Calculated properties

An H atom (neighbours Zn at 1.63 Å (which has 3 O), Zn at 1.68 Å (3 O); nearest O at 2.56 and 2.61 Å) at an O vacancy holding two H (charge 0; as two H on metals; the missing O was bonded to 1 Ga and 3 Zn; nearest metals Ga at 1.6 Å, Zn at 2.1 Å, Zn at 2.2 Å, Zn at 3.0 Å and Zn at 3.5 Å) in amorphous GaZnO_x (Ga/Zn = 1/5) was studied in HSE06 on r²SCAN geometries (remark: such values missed their lab check, which had only other elements; a learned potential made the glass; includes a lasting rearrangement of the glass), where its ²H quadrupole coupling constant C_Q equals 0.053 MHz and its η (EFG) equals 0.76.
Within r2SCAN, an H atom (of a hydroxyl; nearest O at 0.999 and 1.61 Å; its O has Zn at 1.99 Å (which has 4 O), Zn at 2.04 Å (4 O), Zn at 2.07 Å (5 O)) at interstitial H (charge +1; as a hydroxyl; nearest metals Zn at 2.3 Å, Zn at 2.4 Å, Zn at 2.6 Å, Zn at 2.7 Å and Zn at 2.8 Å) in amorphous InZnO_x (In/Zn = 1/5) (remark: such values missed their lab check, which had only other elements; a learned potential made the glass; includes a lasting rearrangement of the glass) is found to have a ²H quadrupole coupling constant C_Q of 0.190 MHz and a η (EFG) of 0.03.
Within LAK on r²SCAN geometries, an H atom (of a hydroxyl; nearest O at 1.005 and 1.56 Å; its O has Ga at 1.91 Å (which has 4 O), Zn at 1.98 Å (4 O), Zn at 2.24 Å (5 O)) at an O vacancy holding two H (charge +2; as one H on metal and a hydroxyl; the missing O was bonded to 3 Ga; nearest metals Ga at 1.8 Å, Ga at 1.8 Å, Ga at 2.5 Å, Ga at 3.3 Å and Ga at 3.4 Å) in amorphous Ga-Zn oxide (Ga:Zn = 5:1) (remark: such values missed their lab check, which had only other elements; a learned potential made the glass) is found to have a ²H quadrupole coupling constant C_Q of 0.173 MHz and a η (EFG) of 0.03.
Within HSE06 on r²SCAN geometries, an H atom (neighbours Zn at 1.66 Å (which has 4 O), In at 1.93 Å (5 O); nearest O at 2.39 and 2.48 Å) at an O vacancy with one H 3.0 Å away (charge -1; as H on metal; the missing O was bonded to 1 In, 1 Ga and 1 Zn; the metals nearest to the vacant site are Zn at 1.6 Å, In at 2.0 Å, Ga at 2.5 Å, Zn at 3.1 Å and Zn at 3.5 Å) in amorphous InGaZnO4 (cooled at 270 K/ps) (remark: such values missed their lab check, which had only other elements; a learned potential made the glass; it may ionize in a larger cell; metals trap two of the electrons, and in HSE06 such forms are almost never as stable as charge +1; includes a lasting rearrangement of the glass) is found to have a ²H quadrupole coupling constant C_Q of -0.041 MHz and a η (EFG) of 0.62.
An H atom (neighbours Zn at 1.80 Å (which has 5 O), In at 1.93 Å (4 O); nearest O at 2.59 and 2.71 Å) at an O vacancy holding one H (charge -1; as H on metal; the missing O was bonded to 2 In, 1 Ga and 1 Zn; nearest metals Zn at 2.0 Å, Ga at 2.1 Å, In at 2.3 Å, In at 2.5 Å and In at 3.2 Å) in amorphous In-Ga-Zn oxide (In:Ga:Zn = 3:1:1) was studied in HSE06 on r²SCAN geometries (remark: such values missed their lab check, which had only other elements; a learned potential made the glass; it may ionize in a larger cell; metals trap two of the electrons, and in HSE06 such forms are almost never as stable as charge +1), where its ²H quadrupole coupling constant C_Q equals 0.059 MHz and its η (EFG) equals 0.12.
An H atom (neighbours Ga at 1.57 Å (which has 3 O); nearest O at 2.52 and 2.53 Å) at interstitial H (charge -1; as H on metal; nearest metals Ga at 1.6 Å, In at 2.5 Å, In at 2.8 Å, In at 3.0 Å and Ga at 3.2 Å) in amorphous In-Ga oxide (In:Ga = 2:1) was studied in LAK on r²SCAN geometries (remark: such values missed their lab check, which had only other elements; a learned potential made the glass; usually not the lowest form at this charge), where its ²H quadrupole coupling constant C_Q equals 0.073 MHz and its η (EFG) equals 0.12.
Within HSE06 on r²SCAN geometries, an H atom (neighbours Zn at 1.62 Å (which has 3 O), Zn at 1.72 Å (3 O); nearest O at 2.51 and 2.53 Å) at an O vacancy holding one H (charge -1; as H on metal; the missing O was bonded to 2 In and 2 Zn; nearest metals In at 1.7 Å, In at 2.0 Å, Zn at 2.3 Å, Zn at 2.9 Å and Ga at 3.6 Å) in amorphous mixed oxide of indium, gallium and zinc in the atomic proportions 5:1:3 (remark: such values missed their lab check, which had only other elements; a learned potential made the glass; it may ionize in a larger cell; metals trap two of the electrons, and in HSE06 such forms are almost never as stable as charge +1) is found to have a ²H quadrupole coupling constant C_Q of 0.059 MHz and a η (EFG) of 0.54.
Within LAK on r²SCAN geometries, an H atom (neighbours Zn at 1.68 Å (which has 3 O), In at 1.86 Å (4 O); nearest O at 2.72 and 2.79 Å) at an O vacancy holding two H (charge 0; as two H on metals; the missing O was bonded to 2 In and 1 Zn; nearest metals Zn at 1.8 Å, In at 1.9 Å, In at 2.4 Å, In at 3.1 Å and Zn at 3.6 Å) in amorphous InZnO_x (In/Zn = 1/2) (remark: such values missed their lab check, which had only other elements; a learned potential made the glass) is found to have a ²H quadrupole coupling constant C_Q of 0.052 MHz and a η (EFG) of 0.77.
Within r2SCAN, an H atom (neighbours Ga at 1.55 Å (which has 4 O); nearest O at 2.77 and 2.79 Å) at an O vacancy holding one H (charge +1; as H on metal; the missing O was bonded to 2 Ga and 1 Zn; nearest metals Ga at 1.7 Å, Zn at 3.0 Å, Ga at 3.0 Å, Ga at 3.2 Å and Ga at 3.5 Å) in amorphous GaZnO_x (Ga/Zn = 2/1) (remark: such values missed their lab check, which had only other elements; a learned potential made the glass; includes a lasting rearrangement of the glass) is found to have a ²H quadrupole coupling constant C_Q of 0.077 MHz and a η (EFG) of 0.01.
Within LAK on r²SCAN geometries, an H atom (neighbours Ga at 1.52 Å (which has 4 O); nearest O at 2.39 and 2.53 Å) at an O vacancy with one H 2.5 Å away (charge -1; as H on metal; the missing O was bonded to 3 Ga; the metals nearest to the vacant site are Ga at 1.1 Å, Ga at 1.6 Å, Ga at 2.5 Å, Ga at 3.1 Å and Ga at 3.4 Å) in a-Ga2O3 (remark: such values missed their lab check, which had only other elements; a learned potential made the glass; metals trap two of the electrons) is found to have a ²H quadrupole coupling constant C_Q of 0.086 MHz and a η (EFG) of 0.04.
Within HSE06 on r²SCAN geometries, an H atom (neighbours In at 1.70 Å (which has 4 O), Zn at 1.81 Å (5 O), In at 2.41 Å (4 O); nearest O at 2.17 and 2.50 Å) at an O vacancy with one H 2.3 Å away (charge -1; as H on metal; the missing O was bonded to 3 In and 1 Ga; the metals nearest to the vacant site are Ga at 1.8 Å, In at 2.1 Å, In at 2.3 Å, In at 2.7 Å and Zn at 3.0 Å) in amorphous mixed oxide of indium, gallium and zinc in the atomic proportions 3:1:2 (remark: such values missed their lab check, which had only other elements; a learned potential made the glass; the structure isn't a minimum in HSE06; it may ionize in a larger cell; metals trap two of the electrons, and in HSE06 such forms are almost never as stable as charge +1) is found to have a ²H quadrupole coupling constant C_Q of 0.085 MHz and a η (EFG) of 0.29.
Within LAK on r²SCAN geometries, an H atom (of a hydroxyl; nearest O at 0.995 and 1.76 Å; its O has Ga at 1.86 Å (which has 4 O), In at 2.19 Å (6 O)) at interstitial H (charge +1; as a hydroxyl; nearest metals Ga at 2.5 Å, In at 2.7 Å, Zn at 2.8 Å, Ga at 3.1 Å and In at 3.1 Å) in amorphous mixed oxide of indium, gallium and zinc in the atomic proportions 3:2:1 (remark: such values missed their lab check, which had only other elements; a learned potential made the glass; includes a lasting rearrangement of the glass) is found to have a ²H quadrupole coupling constant C_Q of 0.208 MHz and a η (EFG) of 0.07.